Calculated properties

Calculations on CaCuBi in P63/mmc with DFT-r2SCAN yield an energy release (−ΔE) on reactive uptake of N₂ of 0.90 eV per molecule and a first-step gravimetric N₂ capacity of 1.5 %.
Calculations on hexagonal LaPdSb in P6₃mc, hexagonal with DFT-r2SCAN yield an energy release (−ΔE) on reactive uptake of N₂ of 0.52 eV per molecule and a first-step gravimetric N₂ capacity of 1.6 %.